## cubic gallium arsenide, Zn<sub>Ga</sub>–Ga<sub>As</sub> complex, charge 0, spin 1/2, about Cs symmetry, nucleus: As with 4 Ga at 2.46 to 2.48 Å, 3.77 Å from the atom with the most spin, mean of 2 alike
PBEsol on HSE06 geometries results
remark: probably depends on the cell's size; the isotropic part lacks core polarization; in a test radical the isotropic part was over 25% off the all-electron value
⁷⁵As isotropic hfcc: 18.5 MHz
axial hyperfine interaction parameter b for ⁷⁵As (where A∥ = a + 2b): 10.0 MHz

## diamond (carbon), C<sub>i</sub>–As<sub>C</sub> complex, charge +2, spin 1/2, about Cs symmetry, nucleus: As with 4 C at 1.78 to 1.82 Å, part of the defect, 2.35 Å from the atom with the most spin
HSE results
remark: the isotropic part lacks core polarization; in a test radical the isotropic part was over 25% off the all-electron value
⁷⁵As isotropic hfcc: -42.6 MHz
axial hyperfine interaction parameter b for ⁷⁵As (where A∥ = a + 2b): -4.32 MHz